crystal & space group & system & theory & remark & result \\
\hline
ZrAl2Si & I4/mmm & (100) surface, 7.7 Å film & r2SCAN+rVV10 & - & work function φ 4.44 eV \\
SrAuSbTe3 & P21/m & (010) surface, 11.0 Å film & mTASK & - & computed direct gap Eg,dir 1.368 eV \\
trigonal Cu2CaAs2 & P-3m1 & silicon on the arsenic site, sublattice concentration 1/18 & vdW-DF2 & doubtful: it includes the strain energy of another functional's geometry & substitution energy E_sub 0.82 eV \\
hexagonal Mn3Nb2Ge & P63/mmc & - & GGA-PBEsol & - & net magnetization 0.46 Bohr magnetons per atom \\
hexagonal GaPtTi & P63/mmc & hafnium on the titanium site, sublattice concentration 1/12 & LDA (VWN) & - & density of states within about 0.4 eV of the Fermi energy 0.677 states/eV per atom \\
VCu5Al2 & Pmmm & neutral Cu-on-V antisite, 32-atom cell, from the pure elements & LDA & doubtful: it includes the strain energy of another functional's geometry & formation energy E_f -0.14 eV \\
orthorhombic CdAg2SiSe2Te2 & Fmm2 & bismuth on the tellurium site, sublattice concentration 1/8 & GGA-PBEsol & - & density of states within about 0.4 eV of the Fermi energy 0.107 states/eV per atom \\
rhombohedral Pd3Hf & R-3m & - & TM & - & density of states within about 0.4 eV of the Fermi energy 0.209 states/eV per atom \\
rhombohedral Cu2AgPt & R-3m & - & GGA-PBEsol & - & C33 274.0 GPa; C44 47.87 GPa; νH 0.340; vL (polycrystal) 4.495 km s⁻¹; aggregate shear-wave velocity VS 2.213 km s⁻¹; Debye temperature derived from elastic moduli 308.8 K \\
orthorhombic ZnBeSe2(100) slab & Pmn21 & film thickness 9.5 Å & r²SCAN & - & surface energy 0.45 J/m2 \\
La2RhPt3Si4 & C222 & Ca substituting for La, 1 in 6 & GGA-PBEsol & - & a 5.899 Å; unit-cell edge length b 5.968 Å; length of lattice vector c 9.959 Å; ⟨dNN⟩ (dopant site, 16-fold coordination) 3.221 Å; volume change per atom -0.685 % \\
trigonal Ni8CoMn2Fe & P-31m & - & GGA-PBEsol & - & vL (polycrystal) 5.897 km s⁻¹; aggregate shear-wave velocity VS 3.259 km s⁻¹; Debye temperature derived from elastic moduli 491.8 K \\
CmAs & - & (001) slab, around 12 Å in thickness & GGA-PBEsol & - & density of states within about 0.2 eV of the Fermi energy 0.176 states/eV per atom; largest atomic spin magnetic moment 6.663 μ_B \\
monoclinic Sn2AgLa8 & C2/m & - & r²SCAN & - & minimum interatomic distance 3.138 Å \\
rhombohedral ZrIn2I6 & R-3 & isolated sheet, 2-layer-thick film & HSE & doubtful: the run may have ended in a false, metastable or unconverged electronic or spin state & E_vac − E_CBM 3.97 eV \\
trigonal GeBiTe3 & P-31m & - & HSE06+D3(BJ) & - & harmonic mean of the directional hole effective masses 0.167 mₑ \\
trigonal ZnCd3S3Te & P3m1 & neutral antisite tellurium on the sulfur sublattice (next to 4 Cd), 32-site supercell, all Δμ = 0 relative to the elemental phases & GGA-PBEsol & - & formation energy E_f 0.85 eV \\
monoclinic ScY2LaP4 & P2/m & - & HSE12s & - & density of states within about 0.4 eV of the Fermi energy 0.064 states/eV per atom \\
rhombohedral PtRh(10-11) slab & R-3m & film thickness 7.0 Å & WC & - & work function φ 5.32 eV \\
triclinic Pb2Mg2TeSSe2 & P-1 & - & r²SCAN & - & mean atomic volume 25.7 Å³ per atom \\
trigonal Pt6Ca2Si3 & P31m & arsenic on the silicon site, sublattice concentration 1/9 & r²SCAN & - & a 7.316 Å; length of lattice vector c 4.191 Å; ⟨dNN⟩ (dopant site, 5-fold coordination) 2.507 Å; volume change per atom 0.676 % \\
CuGeAsS & R3m & (11-20) surface, 5.7 Å film & LDA & doubtful: it includes the strain energy of another functional's geometry & surface energy 0.81 J/m2 \\
tetragonal AlAg3 & P4/mmm & neutral silver vacancy (site 3 of 4), 32 atoms per supercell & OFR2 & - & density of states within about 0.4 eV of the Fermi energy 0.284 states/eV per atom \\
rhombohedral Al2FeBiO6 & R3 & - & HSE & not the ground state & computed max. energy gap near EF 2.722 eV; computed energy gap between occupied and unoccupied states 2.722 eV; largest atomic spin magnetic moment 4.162 μ_B \\